α-cristobalite SiO2(101) slab bearing 4.9 single silanols (≡Si-OH) per square nanometer of surface, band of the rock of CH3 bonded to N (mixed with the antisymmetric N-C stretch of CH3 bonded to N; the 3rd highest in wavenumber of 3 such; 6 modes per cell) at the reacting site after the step B-O-H* + Hf(NMe2)4 → B-O-Hf(NMe2)3* + HNMe2 (earlier: BCl3 binds at O-H and loses Cl as HCl, then H2O replaces the grafted group's Cl with OH, releasing HCl (twice)), lateral cell size 1.6 nm²
functional: rev-vdW-DF2
remark: not checked against measurements; the product may have lower forms
integrated IR absorption intensity per cell, polarised along the surface normal: 3.1 km/mol

β-Si3N4(0001) with 6.0 NH2/nm² and 6.0 NH/nm², band of the rock of NH2 bonded to Si (the higher in wavenumber of 2 such; 2 modes per cell) at the reacting site after the step N-H* + MoCl5 → N-MoCl4* + HCl, lateral cell size 1.5 nm²
functional: r2SCAN+rVV10
remark: not checked against measurements; other bonds also changed, which the equation doesn't show; the product may have lower forms
integrated IR absorption intensity per cell, polarised along the surface normal: 32 km/mol

bare Si(001) slab with the (2×1) reconstruction, band of the antisymmetric N-H stretch of NH2 bonded to Ge (one mode per cell) at the reacting site after the step NH3(g) → NH2* + H* (at neighbouring atoms of two dimers in one row (bare Ge and bare Ge)), lateral cell size 2.4 nm²
functional: rev-vdW-DF2
remark: not checked against measurements; the product may have lower forms
integrated IR absorption intensity per cell, polarised along the surface normal: 2.2 km/mol

amorphous InGaZnO4 surface carrying 6.9 × 10¹⁴ OH/cm², band of the Ga-O stretch of OH bonded to Ga (one mode per cell) at the reacting site before the step O-H* + O-Si(SiCl3)Cl2* → (O)2Si(SiCl3)Cl* + HCl (earlier: Si2Cl6 binds at O-H and loses Cl as HCl; SiCl3 = trichlorosilyl), lateral cell size 1.2 nm²
functional: rev-vdW-DF2
remark: not checked against measurements; one small patch, and a learned potential made the glass
integrated IR absorption intensity per cell, polarised along the surface normal: 14 km/mol